Simulation summary

A surface Al atom (bonded to 3 O, and to Cl of the adsorbate; 0.4 Å above the adsorbate-free surface's top heavy atom; Al-O 1.72 to 1.75 Å, Al-adsorbate Cl 2.28 Å; one of 3 alike) beside the adsorbed product of the step SiCl3* → SiCl2* + Cl* (earlier: Si2Cl6 dissociates at its bond to SiCl3; SiCl3 = trichlorosilyl) on bare α-Al2O3(0001) (coverage 0.73 per nm²) was studied in HSE06 ΔSCF on r²SCAN+rVV10 geometries (remark: its lab check passed, but had no case like this; the product may have lower forms), where its XPS chemical shift of Al 2p3/2 from the substrate component equals -0.20 eV.
A surface Al atom (bonded to 3 N, and to N of the adsorbate; 0.1 Å above the adsorbate-free surface's top heavy atom; one of 2 alike) beside intact adsorbed Hf(NEtMe)4 on bare AlN(10-10) (coverage 0.59 per nm²) was studied in PBEsol ΔSCF on r²SCAN+rVV10 geometries (remark: its lab check passed, but had no case like this; partly dissociated, with a bond stretched by over 18%; at best metastable, as a reacted form is lower), where its XPS chemical shift of Al 2p3/2 from the substrate component equals -0.17 eV.